Simulation summary

Compound	System	Functional	Remark	Thermodynamic threshold (T = 0 K) [eV]
gas-phase ion-pair formation e⁻ + InH2(iPr) → InH2⁻ + iPr⁺ + e⁻	-	PBE0-D3(BJ)//ωB97X-D3(BJ)	not checked against measurements	8.21
the gas-phase ion-pair formation e⁻ + GeH3(NEtMe) → GeH3⁻ + NEtMe⁺ (rearranged) + e⁻	-	CCSD(T)//ωB97X-D3(BJ)	not checked against measurements	6.67
electron-induced dipolar dissociation of gaseous TiF2(NH2) into TiF2⁺ and NH2⁻	-	CCSD(T)//ωB97X-D3(BJ)	not checked against measurements	11.41
the gas-phase dissociative electron attachment e⁻ + WCl2Br → WClBr⁻ + Cl	-	ωB97M-V//ωB97X-D3(BJ)	not checked against measurements; a ground state's spin is unsure	2.57
loss of H⁻ from SnH(CF3) on gas-phase electron attachment to leave neutral Sn(CF3)	-	CCSD(T)//ωB97X-D3(BJ)	not checked against measurements	1.87
the gas-phase ion-pair formation e⁻ + toluene → CH2Ph⁺ + H⁻ + e⁻	-	CCSD(T)//ωB97X-D3(BJ)	not checked against measurements	10.33
the gas-phase ion-pair formation e⁻ + MeCpH → MeCp⁺ + H⁻ + e⁻	parent molecule: 1-methylcyclopentadiene	PBE0-D3(BJ)//ωB97X-D3(BJ)	not checked against measurements; a ground state's spin is unsure	10.58
the gas-phase dissociative ionization e⁻ + MoMe(CO) → Mo(CO) + CH3⁺ + 2 e⁻	-	ωB97M-V//ωB97X-D3(BJ)	not checked against measurements	12.45
H⁻ + Sb channel in DEA to gaseous SbH	-	ωB97M-V//ωB97X-D3(BJ)	not checked against measurements	1.76
gas-phase dissociative electron attachment e⁻ + Co(NMe2) → Co + NMe2⁻	-	r²SCAN-D4//ωB97X-D3(BJ)	not checked against measurements; a ground state's spin is unsure	1.88
the gas-phase dissociative ionization e⁻ + HfF(NH3) → HfF⁺ + NH3 + 2 e⁻	-	ωB97M-V//ωB97X-D3(BJ)	not checked against measurements; spin-contaminated	8.00
gas-phase dissociative ionization e⁻ + Zn(Me-amd)2 → Zn(Me-amd) + Me-amd⁺ (rearranged) + 2 e⁻	Me-amd: N,N'-dimethylacetamidinato	r²SCAN-D4//ωB97X-D3(BJ)	not checked against measurements	11.75
formation of the MoF2(NH2)⁺/F⁻ ion pair in electron collisions with free MoF3(NH2) molecules	-	r²SCAN-D4//ωB97X-D3(BJ)	not checked against measurements	9.67
loss of O⁻ from SOBr on gas-phase electron attachment to leave neutral SBr	-	ωB97M-V//ωB97X-D3(BJ)	not checked against measurements	3.17
formation of the SiF3⁺/H⁻ ion pair in electron collisions with free SiHF3 molecules	-	ωB97M-V//ωB97X-D3(BJ)	not checked against measurements	12.52
dissociative ionization of gaseous InH(OH)2 into In(OH)2 + H⁺ + 2 e⁻ by electron impact	-	B2GP-PLYP-D3(BJ)//ωB97X-D3(BJ)	not checked against measurements	16.38
gas-phase ion-pair formation e⁻ + Mo(EtCp)(CO)2 → Mo(EtCp)(CO)⁻ + CO⁺ + e⁻	-	B2GP-PLYP-D3(BJ)//ωB97X-D3(BJ)	not checked against measurements; a ground state's spin is unsure; spin-contaminated; an electronic state is unsure	15.57
gas-phase dissociative electron attachment e⁻ + GeF4(OMe2) → GeF3(OMe2) + F⁻	-	r²SCAN-D4//ωB97X-D3(BJ)	not checked against measurements	1.86
gas-phase ion-pair formation e⁻ + ZnCl(StBu) → Zn(StBu)⁺ + Cl⁻ + e⁻	-	PBE0-D3(BJ)//ωB97X-D3(BJ)	not checked against measurements	8.42
gas-phase electron–Hf(O)H collision process yielding the HfO⁺ fragment ion, a neutral H atom and 2 free electrons	-	r²SCAN-D4//ωB97X-D3(BJ)	not checked against measurements	10.26
the gas-phase dissociative electron attachment e⁻ + SiHFBr2 → SiHBr2 + F⁻	-	r²SCAN-D4//ωB97X-D3(BJ)	not checked against measurements	3.04
formation of the GaH(OH2)⁺/H⁻ ion pair in electron collisions with free GaH2(OH2) molecules	-	r²SCAN-D4//ωB97X-D3(BJ)	not checked against measurements	8.51
loss of O⁻ from ReO3H on gas-phase electron attachment to leave neutral ReO2H	-	PBE0-D3(BJ)//ωB97X-D3(BJ)	not checked against measurements; a ground state's spin is unsure	5.19
dissociative ionization of gaseous SiOCl into SiCl + O⁺ + 2 e⁻ by electron impact	-	B2GP-PLYP-D3(BJ)//ωB97X-D3(BJ)	not checked against measurements	19.25